First-principles data

rev-vdW-DF2 run on (NO)(SO3F) (R3m, no. 160) finished: magnetic moment = 0.00 Bohr magnetons per atom
r2SCAN+U run on Zn10Ni3O16 (C2/m, no. 12) finished: magnetic moment = 0.00 Bohr magnetons per atom
HSE06 hybrid DFT run on MgPa2O6 (C2/c, no. 15) finished: magnetic moment = 0.00 Bohr magnetons per atom
r2SCAN meta-GGA run on Mg6Cd2SeS7 (I4/mmm, no. 139) finished: magnetic moment = 0.00 Bohr magnetons per atom
r2SCAN meta-GGA run on Ir8Si5 (Pm-3m, no. 221) finished: magnetic moment = 0.00 Bohr magnetons per atom
r2SCAN+rVV10 run on BeBON (P-6m2) finished: magnetic moment = 0.00 Bohr magnetons per atom
HSE06 hybrid DFT run on Ge2Si (Cmc2_1, no. 36) finished: magnetic moment = 0.00 Bohr magnetons per atom
rev-vdW-DF2 run on Au4Sb3 (R-3m, no. 166) finished: magnetic moment = 0.00 Bohr magnetons per atom
rev-vdW-DF2 run on PbCO3 (P3_221, no. 154) finished: magnetic moment = 0.00 Bohr magnetons per atom
r2SCAN meta-GGA run on PbNb2O6 (R3m, no. 160) finished: magnetic moment = 0.00 Bohr magnetons per atom
HSE06 hybrid DFT run on TlCu2SbS4 (C222, no. 21) finished: magnetic moment = 0.00 Bohr magnetons per atom
r2SCAN+rVV10 run on KLiZn2As2 (P-3m1, no. 164) finished: magnetic moment = 0.00 Bohr magnetons per atom
r2SCAN meta-GGA run on ZnHf2Se4 (Fd-3m, no. 227) finished: magnetic moment = 0.00 Bohr magnetons per atom
r2SCANh run on FeSe (I-4m2, no. 119) (remark: the magnetic order is undecided) finished: magnetic moment = 0.00 Bohr magnetons per atom
r2SCAN+D3 run on CaNd2Te8Se2 (P-4m2, no. 115) (remark: 4f moments left out) finished: magnetic moment = 0.00 Bohr magnetons per atom
r2SCAN+rVV10 run on Ga2PSe (P3m1) finished: magnetic moment = 0.00 Bohr magnetons per atom
r2SCAN meta-GGA run on CdAs2 (Pna2_1, no. 33) finished: magnetic moment = 0.00 Bohr magnetons per atom
r2SCAN+rVV10 run on Ba6NiHf5O18 (R-3m, no. 166) finished: magnetic moment = 0.00 Bohr magnetons per atom
r2SCAN meta-GGA run on MoRe2B6 (R-3m, no. 166) finished: magnetic moment = 0.00 Bohr magnetons per atom
r2SCAN+rVV10 run on Bi4MnS7 (P-3m1, no. 164) finished: magnetic moment = 0.00 Bohr magnetons per atom
r2SCAN+rVV10 run on Cd3Sn (P6_3/mmc, no. 194) finished: magnetic moment = 0.00 Bohr magnetons per atom
rev-vdW-DF2 run on BaSrPtZn (R3m) finished: magnetic moment = 0.00 Bohr magnetons per atom
r2SCAN meta-GGA run on BaY2S4 (Pnma, no. 62) finished: magnetic moment = 0.00 Bohr magnetons per atom
r2SCAN meta-GGA run on Hf7TaNi4 (Imma, no. 74) finished: magnetic moment = 0.00 Bohr magnetons per atom